Task: estimate the RPBE on r2SCAN geometries result for dissolved Rh in NiAl [Pm-3m] (rich limits set by the pure elements or spontaneous vacancies, ignoring other compounds) (remark: the same calculation in r2SCAN missed its lab check; this route is in doubt).
Answer: equilibrium activation energy of diffusion by Al vacancies, from its most stable site (Ni-rich) 2.95 eV and equilibrium activation energy of diffusion by Al vacancies, from its most stable site (Al-rich) 6.07 eV

Task: estimate the RPBE on r2SCAN geometries result for Si in solid solution in Al3Sc [Pm-3m, #221] (rich conditions defined by equilibrium with the elemental solids or by vacancy formation energies falling to zero, other intermetallic or compound phases disregarded) (remark: the same calculation in r2SCAN missed its lab check).
Answer: equilibrium activation energy of diffusion by Al vacancies, from its most stable site (Al-rich) 2.19 eV and equilibrium activation energy of diffusion by Al vacancies, from its most stable site (Sc-rich) 1.60 eV

Q: What does optB86b-vdW on r2SCAN geometries give for Pt in solid solution in TiAl3 [I4/mmm, #139] (rich conditions defined by equilibrium with the elemental solids or by vacancy formation energies falling to zero, other intermetallic or compound phases disregarded) (remark: the same calculation in r2SCAN missed its lab check; this route is in doubt)?
A: The equilibrium activation energy of diffusion by Al vacancies, from its most stable site (Ti-rich) is 2.91 eV and the equilibrium activation energy of diffusion by Al vacancies, from its most stable site (Al-rich) is 4.13 eV.

Task: estimate the PBEsol on r2SCAN geometries result for Sn in solid solution in CuAl2 [I4/mcm, #140] (rich conditions defined by equilibrium with the elemental solids or by vacancy formation energies falling to zero, other intermetallic or compound phases disregarded) (remark: the same calculation in r2SCAN missed its lab check; this route is in doubt).
Answer: equilibrium activation energy of diffusion by Al vacancies, from its most stable site (Cu-rich) 1.74 eV and equilibrium activation energy of diffusion by Al vacancies, from its most stable site (Al-rich) 2.00 eV